formula & system & method & remark & formation energy of the initial state from the neutral dangling bond and gas-phase HCl [eV] \\
\hline
near-interfacial In DB backed by one O and two As in the HfO$_2$/InAs(001) heterostructure (In-terminated substrate) & 0.3 Å into the InAs from interface 1, the upper cation-terminated (001) face of InAs against HfO2, total charge 0, reaction: In• + HCl → In-Cl + H & r2SCAN & one path at one site in one model; the released atom ends up bonded, not free; the start is hardly a minimum; not checked against measurements & 0.74 \\